DFT results

Crystal & Space group & Case & Method & Remark & Result \\
\hline
trigonal GaAl₃AsSb₃ & P3m1 & neutral vacant antimony site (site 3 of 3), 32-atom host supercell & HSE06 & - & calculated gap between the highest occupied and lowest unoccupied levels 0.000 eV; total spin magnetic moment of the cell 1 μ_B; largest atomic spin magnetic moment 0.059 μ_B \\
SrMg5Bi4 & P-3m1 & - & AM05 & - & calculated gap between the highest occupied and lowest unoccupied levels 0.038 eV \\
monoclinic lanthanum selenide LaSe₂ & P2₁/c & bismuth replacing selenium (next to 1 Se), substitution level 1/16 & r2SCANh & - & calculated gap between the highest occupied and lowest unoccupied levels 0.000 eV \\
wurtzite AlN & P63mc & Ru substituting for Al, 1 in 36 & HSE06 & - & calculated gap between the highest occupied and lowest unoccupied levels 0.000 eV; total spin magnetic moment of the cell 1 μ_B; largest atomic spin magnetic moment 0.716 μ_B \\
SnGeSi10 & Pmm2 & Pb substituting for Si (site 8 of 10), 1 in 20 & HSE06 & - & calculated gap between the highest occupied and lowest unoccupied levels 0.141 eV \\
trigonal ordered GaP₀.₇₅Sb₀.₂₅ & P3m1 & - & BLYP & - & calculated gap between the highest occupied and lowest unoccupied levels 0.000 eV \\
trigonal Hf₄ZrSSe₉ & P3m1 & neutral vacant selenium site (site 3 of 9), 45-atom host supercell & GGA-PBEsol & - & calculated gap between the highest occupied and lowest unoccupied levels 0.000 eV \\
triclinic copper mercury indium sulfide Cu₂HgIn₂S₅ & P1 & zinc replacing indium (site 1 of 2), substitution level 1/8 & r2SCAN+D3(BJ)-ATM & - & calculated gap between the highest occupied and lowest unoccupied levels 0.000 eV \\
cubic barium silicide BaSi₂ & P4₃32 & - & r2SCAN+rVV10 & - & calculated gap between the highest occupied and lowest unoccupied levels 0.158 eV \\
orthorhombic CuSiO₃ & Pmma & scandium replacing copper, with 25% scandium & DD-RSH-CAM & not the ground state & calculated gap between the highest occupied and lowest unoccupied levels 3.865 eV; total spin magnetic moment of the cell 2 μ_B; largest atomic spin magnetic moment 0.891 μ_B \\
LiSnAs & R-3m & neutral Sn-on-As antisite, 24-atom cell & HSE06 & - & calculated gap between the highest occupied and lowest unoccupied levels 0.000 eV \\
Ta3Al2C & P4132 & Be substituting for Al, 6.25% Be & HSE06 & - & calculated gap between the highest occupied and lowest unoccupied levels 0.000 eV \\
monoclinic In₃Ga₃PSb₅ & Cm & - & LDA & doubtful: the k-points may have missed a band edge, or a crossing of bands & calculated gap between the highest occupied and lowest unoccupied levels 0.103 eV \\
trigonal Al₃PAsSb & P3m1 & germanium replacing antimony, +2.4% biaxial strain in the (0001) plane (indexed on the ordered cell), 1 in 4 & r2SCAN0 & - & calculated gap between the highest occupied and lowest unoccupied levels 0.000 eV \\
monoclinic CaFeO₂Cl & C2/m & sodium replacing calcium, substitution level 1/6 & HSE06 & not the ground state & calculated gap between the highest occupied and lowest unoccupied levels 0.939 eV; total spin magnetic moment of the cell 29 μ_B; largest atomic spin magnetic moment 4.181 μ_B \\
orthorhombic InGaBAs₃ & Imm2 & - & GGA-PBEsol & - & calculated gap between the highest occupied and lowest unoccupied levels 0.022 eV \\